Simulation summary

According to HSE06, an O vacancy with added N near the interface of amorphous Al2O3 on ZnO(11-20) (0.5 Å into the amorphous Al2O3 from interface 1) (remark: one site in one model; a metastable level; the defect moves or rebonds away from this site; includes a wider rearrangement of the stack; this method missed its lab check) has a transition level above valence band of ZnO (+5/+4) of 1.01 eV.